Simulation summary

MgRh<sub>5</sub>Zn<sub>4</sub> intermetallic [P4/mmm] by DFT (r2SCAN) => atomic volume 13.6 Å³ per atom